DFT results

| formula | space group | method | result |
|---|---|---|---|
| silver scandium sulfide (AgSc₂S₄) | Fd3̄m | r²SCAN | real part of the dielectric function at 633 nm 3.7; ε2 at 633 nm 1.3 |
| Pd5Pt2Zn2 | Cc | r²SCAN | average net Bader charge per Pd atom -0.10 e; average net Bader charge per Pt atom -0.39 e; average net Bader charge per Zn atom 0.64 e |
| lead tetrafluoroberyllate | Pnma | r²SCAN+rVV10 | calculated smallest direct band-gap energy Eg,dir 5.79 eV; calculated band gap with SOC 5.35 eV |
| neptunium silicide (NpSi) | Cmcm | r²SCAN | distance between nearest silicon atoms 2.45 angstrom; shortest Np–Si bond length 3.01 angstrom |
| PuPoO₄ | I4₁/amd | r²SCAN+U | opposite-spin valence band edge below the VBM 0.45 eV; fully spin-polarised energy range at the bottom of the conduction band 0.98 eV |
| gallium monotelluride | R3̄m | r²SCAN+rVV10 shifted to the HSE06 gap | refractive index at 589 nm (E ⊥ c) 3.43; c-axis refractive index at 589 nm 3.36 |
| Y3Se2S | Immm | r²SCAN | PDOS(EF) of yttrium 4d orbitals per eV per atom of Y 0.75; PDOS(EF) of selenium 4p orbitals per eV per atom of Se 0.075; PDOS(EF) of sulfur 3p orbitals per eV per atom of S 0.059 |
| AgBi2IrO6 | R3 | r²SCAN | absorption cross section per unit volume of a small sphere in water from 400 to 700 nm 11 μm²/μm³; absorption cross section per unit volume of a small sphere in water from 700 to 1350 nm 16 μm²/μm³ |